Simulation summary

* reaction TiCp2* + H* → Ti(Cp)* + CpH* on N/Ti-terminated TiN(100): rev-vdW-DF2 (remark: this method puts whole depositions too far uphill) reaction energy E_rxn, non-interacting separate adsorbates 0.63 eV
* amorphous MoO₃ with an OH density of 4.1 nm⁻², as a model of native Mo oxide, reaction [C6H5N]H* + MoO2Cl2 → [C6H5N]MoO2Cl* + HCl at a full inhibitor layer of aniline (bound by aniline + OH* → C6H6N* + H2O; 2.7 per nm²), less one molecule per cell,, slab cell with a surface area of 1.46 nm²: r2SCAN+rVV10 (remark: not checked against measurements; one patch of a glass that a learned potential made) ΔE, separated reactants → adsorbed products 0.16 eV, E(separated products) − E(separated reactants) 0.52 eV
* methylated a-SiO₂ (SiOCH model) with 2.8 Si-CH₃ and 1.4 OH per nm², reaction pyrrole → NC4H4* + H* (by N-H scission, opening one of the surface's Si-O bonds), slab cell with a surface area of 1.45 nm²: rev-vdW-DF2//r2SCAN+rVV10 (remark: not checked against measurements; one patch of a glass that a learned potential made; the slab may have a lower form) ΔE, separated reactants → adsorbed products 1.12 eV
* a-TiO₂ (4.1 OH/nm²), reaction O-[C3H9Si]* + HfCl4 → O-HfCl3* + [C3H9Si]Cl at a full inhibitor layer of (dimethylamino)trimethylsilane (bound by SiMe3(NMe2) + H* → SiC3H9* + C2H7N; 3.4 per nm²), slab cell with a surface area of 1.46 nm²: r2SCAN+rVV10 (remark: not checked against measurements; includes a rearrangement of the surface; one patch of a glass that a learned potential made) ΔE, separated reactants → adsorbed products -1.29 eV
* hydroxylated monoclinic ZrO2(-111), with 4.5 bridging OH per nm², reaction C4H12NSi* + H2O → C4H13NOSi + H* at a full inhibitor layer of bis(dimethylamino)dimethylsilane (bound by SiMe2(NMe2)2 + H* → SiC4H12N* + C2H7N; 2.3 per nm²), 1.33 nm² cell: ωB97M-V//r2SCAN+rVV10 (remark: r2SCAN+rVV10 missed its lab check on layers' densities and losses) ΔE, separated reactants → adsorbed products -0.09 eV, E(separated products) − E(separated reactants) 1.41 eV, energy of the separated products relative to the separated reactants, with surface annealing 1.25 eV, desorption energy of the gaseous by-product 1.49 eV
* bare Mo(110) slab, reaction MoOF4 → MoOF3* + F* at a full inhibitor layer of acetylacetone (enol) (bound by Hacac → C5H7O2* + ½ H2; 3.3 per nm²), slab cell with a surface area of 1.54 nm²: r2SCAN+rVV10 (remark: not checked against measurements; other bonds change too) ΔE, separated reactants → adsorbed products -1.30 eV
* methylated silica glass (SiCOH) with three Si atoms per methyl group (simulation cell Si₃₀C₁₀O₅₅H₃₀), reaction Si-CH3 + NH3 → Si-NH2 + CH4 of one molecule with one Si-CH3 bond, lowest among the bonds of this kind examined: r2SCAN on r2SCAN+rVV10 geometries (remark: the same calculation in r2SCAN+rVV10 missed its lab check on reaction energies; the glass is a bond-switching model) E(reacted glass) + E(gas-phase by-product) − E(pristine glass) − E(gas-phase reactant) -0.89 eV
* surface dissociation step C₂H₄* + * → CH₂CH* + H* on Al/Sc-terminated Al₃Sc(111): optB88-vdW//rev-vdW-DF2 (remark: not checked against measurements) reaction energy E_rxn, non-interacting separate adsorbates 0.18 eV
* reaction Ni(EtCp)2* → Ni(cyclo[C(CHCH3)CHCHCHCH])(EtCp)* + H* on Ni(111): r2SCAN+rVV10//rev-vdW-DF2 (remark: this method puts whole depositions too far uphill; its magnetic state may differ from rev-vdW-DF2's) reaction energy E_rxn, non-interacting separate adsorbates -1.85 eV
* the reaction NHNH* → NHN* + H* on W(110): optB88-vdW//rev-vdW-DF2 (remark: not checked against measurements) reaction energy E_rxn, non-interacting separate adsorbates -0.45 eV
* reaction Rh(cod)(Cp)* + H* → Rh(cod)* + CpH* on Rh(211), cod: 1,5-cyclooctadiene: r2SCAN+rVV10//rev-vdW-DF2 (remark: this method puts whole depositions too far uphill; the slab's lower magnetic state isn't used) reaction energy E_rxn, non-interacting separate adsorbates -1.26 eV
* Si0.5Ge0.5(100)-(2×1), with one H on each dimer atom, etch step (*Ge)SiH3 + H(g) → *Ge• + SiH4(g) (H• breaking the last Si-Ge back bond, from the Si side; once the site has reacted with 2 H2), at a site where one Si atom starts bonded to H at 1.48, H at 1.48, H at 1.49, Ge at 2.39 Å, 1.22 nm² cell: HSE06-D3(BJ)//r2SCAN+rVV10 (remark: not checked against measurements; one random arrangement of the alloy) energy of reaction between the separated reactants and the separated products -1.31 eV
* the reaction AlH(CH3)2* → Al(CH3)2* + H* on Al-terminated γ-TiAl(110): RPBE//rev-vdW-DF2 (remark: this method puts whole depositions too far uphill) reaction energy E_rxn, non-interacting separate adsorbates -0.26 eV
* surface dissociation step Rh(C₂H₅)(CO)₂* + * → Rh(C₂H₄)(CO)₂* + H* on Al/Rh-terminated RhAl(110): rev-vdW-DF2 (remark: this method puts whole depositions too far uphill) reaction energy E_rxn, non-interacting separate adsorbates -0.58 eV
* a-Al₂O₃ (7.2 OH/nm²), reaction MoCl5 → MoCl4* + Cl* at a full inhibitor layer of HCOOH (bound by HCOOH + OH* → CHO2* + H2O; 4.5 per nm²), less one molecule per cell,, slab cell with a surface area of 1.11 nm²: rev-vdW-DF2//r2SCAN+rVV10 (remark: not checked against measurements; one patch of a glass that a learned potential made; the slab has a lower form) ΔE, separated reactants → adsorbed products 0.55 eV
* a-HfO₂ (6.7 OH/nm²), reaction [C4H12NSi]* + Ru(tmm)(CO)3 → [C4H12NSi]Ru(tmm)(CO)2* + CO (Ru(tmm)(CO)3 = tricarbonyl(trimethylenemethane)ruthenium) at a full inhibitor layer of bis(dimethylamino)dimethylsilane (bound by SiMe2(NMe2)2 + H* → SiC4H12N* + C2H7N; 1.7 per nm²), less one molecule per cell,, slab cell with a surface area of 1.19 nm²: HSE06-D3(BJ)//r2SCAN+rVV10 (remark: not checked against measurements; one patch of a glass that a learned potential made) ΔE, separated reactants → adsorbed products 0.50 eV, E(separated products) − E(separated reactants) 0.97 eV